Task: estimate the r²SCAN result for Fe_Zn (site 2 of 2) in Zn2CdMg3O6 in #156 (1/6 substitution).
Answer: unit cell dimension a 3.300 Å, cell parameter along the c axis 15.99 Å, ⟨d⟩ from the doped site to its 4 NNs 1.978 Å and per-atom volume change ΔV/V0 0.269 %

Task: estimate the LDA result for Mo4W in #87.
Answer: unit cell dimension a 6.969 Å, cell parameter along the c axis 3.112 Å, density 12.47 g/cm^3, avg. NN distance rNN 2.696 Å and minimum nearest-neighbour distance 2.695 Å

Task: estimate the GGA-PBE result for Ta substituting for Zr in Zr4Co7Ge6 in Im-3m (1 in 8).
Answer: unit cell dimension a 7.861 Å, ⟨d⟩ from the doped site to its 12 NNs 2.768 Å and per-atom volume change ΔV/V0 -0.768 %

As measured, VB2 (P6/mmm) has a = 2.998, c = 3.057 Å (AlB2 type).
Q: What does r²SCAN give for AlB2-type VB2?
A: The unit cell dimension a is 2.987 Å and the cell parameter along the c axis is 3.018 Å.

Q: What does GGA-PBEsol give for Ti3HfSi4 in #6?
A: The unit cell dimension a is 5.035 Å, the unit-cell parameter b is 3.653 Å, the cell parameter along the c axis is 6.567 Å and the β angle of the conventional unit cell is 90.54 degrees.

Q: What does GGA-PBE give for TaNbAsP in P3m1?
A: The unit cell dimension a is 3.368 Å, the cell parameter along the c axis is 6.837 Å, the density is 9.388 g/cm^3, the avg. NN distance rNN is 2.565 Å and the minimum nearest-neighbour distance is 2.542 Å.

Measurements on TiSrO3 (Pm-3m) find a = 3.91 Å (single crystal, substrate, X-ray diffraction).
Q: What does GGA-PBE give for cubic perovskite TiSrO3?
A: The unit cell dimension a is 3.941 Å.

Q: What does PBE+D3(BJ) give for Zn substituting for Ga (next to 3 Ge and 1 Se) in Ga2GeSe in R3m (1 in 32)?
A: The unit cell dimension a is 4.108 Å, the cell parameter along the c axis is 19.80 Å, the ⟨d⟩ from the doped site to its 4 NNs is 2.431 Å and the per-atom volume change ΔV/V0 is -0.152 %.

Q: What does GGA-PBEsol give for Si_P in hexagonal Li3P in #194 (1-in-18 doping, with +2% equibiaxial strain parallel to (0001))?
A: The unit cell dimension a is 4.314 Å, the cell parameter along the c axis is 7.530 Å, the ⟨d⟩ from the doped site to its 11 NNs is 2.691 Å and the per-atom volume change ΔV/V0 is 0.449 %.

Q: What does GGA-PBEsol give for Sr_Y in InScYN3 in #156 (1/4 substitution)?
A: The unit cell dimension a is 3.335 Å, the cell parameter along the c axis is 8.026 Å, the ⟨d⟩ from the doped site to its 6 NNs is 2.483 Å and the per-atom volume change ΔV/V0 is 1.769 %.

Task: estimate the GGA-PBEsol result for Au_Zn (12-fold site) in Zn13Sr in #226 (1/26 substitution).
Answer: unit cell dimension a 12.11 Å, ⟨d⟩ from the doped site to its 12 NNs 2.666 Å and per-atom volume change ΔV/V0 1.698 %

Task: estimate the PBE+D3(BJ) result for WMoS2Te2 in #156.
Answer: unit cell dimension a 3.318 Å and cell parameter along the c axis 12.80 Å